Simulation summary

[DFT-r2SCAN] amorphous In-Zn oxide (In:Zn = 1:1), O atom (bonded to 2 In and 1 Zn; 2.98 Å from the defect) at interstitial H (charge +1; as a hydroxyl; nearest metals In at 2.5 Å, In at 2.7 Å, In at 2.7 Å, Zn at 2.8 Å and Zn at 2.9 Å) (remark: such values missed their lab check; a learned potential made the glass; includes a lasting rearrangement of the glass; the sign means little, as η is near 1): nuclear quadrupole coupling constant C_Q of ¹⁷O = 5.98 MHz, quadrupolar asymmetry parameter η_Q = 0.90
[r2SCAN with semicore states] low-density amorphous InGaZnO4 (5.24 g/cm³), O atom (bonded to 2 Ga and 1 Zn at 1.82 to 1.94 Å), defect-free quenched configuration #8 (remark: such values missed their lab check; a learned potential made the glass): nuclear quadrupole coupling constant C_Q of ¹⁷O = 6.13 MHz